DFT results

Compound  Space group  Case  Method  Net moment [μB/atom]
MgV2Br6  #12  on the lattice of MgV2Cl6  HISS  0.67